According to r2SCAN+rVV10, Fe2P-type barium iodide has a number of 5p electrons per barium atom in filled states of 6.0, a Ba 5p-band center vs. VBM (occupied states) of -12.33 eV, a number of 5p electrons per iodine atom in filled states of 5.7 and an I 5p-band center vs. VBM (occupied states) of -1.27 eV.

According to r2SCAN+rVV10, Cd₂As₃I (C2/c) has a number of 4d electrons per cadmium atom in filled states of 10, a Cd 4d-band center vs. VBM (occupied states) of -8.50 eV, a number of 4s electrons per arsenic atom in filled states of 1.7, an As 4s-band center vs. VBM (occupied states) of -10.65 eV, a number of 4p electrons per arsenic atom in filled states of 3.7 and a number of 5p electrons per iodine atom in filled states of 5.6.

At the r2SCAN level, SrCa2Mg2Ga2 (R-3m) shows a number of 4s electrons per gallium atom in filled states of 1.6, a centre of gravity of the occupied Ga 4s states with respect to the Fermi energy of -5.84 eV, a number of 4p electrons per gallium atom in filled states of 3.9 and a centre of gravity of the occupied Ga 4p states with respect to the Fermi energy of -1.21 eV.

According to r2SCAN, AgMoAsO₆ (P3̄1c) has a number of 4p electrons per arsenic atom in filled states of 1.1, an As 4p-band center vs. VBM (occupied states) of -6.86 eV, a number of 2p electrons per oxygen atom in filled states of 4.8 and an O 2p-band center vs. VBM (occupied states) of -4.05 eV.

According to r2SCAN, Ag₂Au₆Sb (C2/m) has a number of 4d electrons per silver atom in filled states of 9.9, a centre of gravity of the occupied Ag 4d states with respect to the Fermi energy of -4.52 eV, a number of 5d electrons per gold atom in filled states of 9.8, a centre of gravity of the occupied Au 5d states with respect to the Fermi energy of -4.30 eV, a number of 5s electrons per antimony atom in filled states of 1.9 and a centre of gravity of the occupied Sb 5s states with respect to the Fermi energy of -9.29 eV.

At the r2SCAN+rVV10 level, Ba₄In₂Te₂S₅ (P4/mbm) shows a number of 5p electrons per barium atom in filled states of 6.0, a Ba 5p-band center vs. VBM (occupied states) of -12.24 eV, a number of 5s electrons per indium atom in filled states of 1.0, an In 5s-band center vs. VBM (occupied states) of -6.02 eV, a number of 5p electrons per indium atom in filled states of 1.7 and a number of 5s electrons per tellurium atom in filled states of 1.8.

According to r2SCAN, Ni₄BP (C2/c) has a number of 3d electrons per nickel atom in filled states of 8.8, a centre of gravity of the occupied Ni 3d states with respect to the Fermi energy of -2.36 eV, a number of 2p electrons per boron atom in filled states of 2.8, a centre of gravity of the occupied B 2p states with respect to the Fermi energy of -5.53 eV, a number of 3p electrons per phosphorus atom in filled states of 3.8 and a centre of gravity of the occupied P 3p states with respect to the Fermi energy of -5.94 eV.

According to r2SCAN, YTi₆Sn₄ (R3̄m) has a number of 4d electrons per yttrium atom in filled states of 2.3, a centre of gravity of the occupied Y 4d states with respect to the Fermi energy of -2.12 eV, a number of 3d electrons per titanium atom in filled states of 2.9, a centre of gravity of the occupied Ti 3d states with respect to the Fermi energy of -1.50 eV, a number of 5s electrons per tin atom in filled states of 1.4 and a centre of gravity of the occupied Sn 5s states with respect to the Fermi energy of -7.95 eV.